Computed values

Calculations on an individual zirconium adatom on the surface of monolayer 1T-HfS2 with transition-state theory on HSE06//r²SCAN+rVV10 with r²SCAN+rVV10's prefactor (remark: the same calculation in r2SCAN+rVV10 missed its lab check on barriers; assumes that the spin changes freely along the path) yield a rate per path of hopping in the easiest direction (25 °C) of 7e-07 s⁻¹, a rate per path of hopping in the easiest direction (100 °C) of 0.0042 s⁻¹, a rate per path of hopping in the easiest direction (250 °C) of 83 s⁻¹ and a rate per path of hopping in the easiest direction (400 °C) of 20000 s⁻¹.
With transition-state theory on r²SCAN+rVV10, we obtain for a single Na adatom on Ir(100) (remark: this method missed its lab check on barriers; only a scale, as the barrier is under 3 kT) a rate per path of hopping in the easiest direction (400 °C) of 2.1e+11 s⁻¹.
With transition-state theory on r²SCAN+rVV10, we obtain for a single Ir adatom on single-layer WSe2 with its in-plane lattice constant expanded by 3% in both directions (remark: this method missed its lab check on barriers) a rate per path of hopping in the easiest direction (25 °C) of 3.5e-09 s⁻¹, a rate per path of hopping in the easiest direction (100 °C) of 7.6e-05 s⁻¹, a rate per path of hopping in the easiest direction (250 °C) of 6.6 s⁻¹ and a rate per path of hopping in the easiest direction (400 °C) of 3600 s⁻¹.
With transition-state theory on PBEsol, we obtain for a single Ti adatom on the W(211) surface (remark: the same calculation in r2SCAN+rVV10 missed its lab check on barriers) a rate per path of hopping in the easiest direction (25 °C) of 2400 s⁻¹, a rate per path of hopping in the easiest direction (100 °C) of 170000 s⁻¹, a rate per path of hopping in the easiest direction (250 °C) of 2.1e+07 s⁻¹ and a rate per path of hopping in the easiest direction (400 °C) of 3.1e+08 s⁻¹.